Simulation summary

Si4O5N2 on (001) silicon, added B atom (bonded to 1 O at 1.37 Å and 2 N at 1.46 to 1.51 Å; 4.0 Å into the amorphous Si4O5N2 from the interface) at a Si dangling bond (backed by two N and one O) with B in place of the Si (charge 0; 4.0 Å into the amorphous Si4O5N2 from the interface) in a stack | hybrid DFT (HSE06) (remark: one small model of the interface) | B IAO charge (ground state): 0.56 e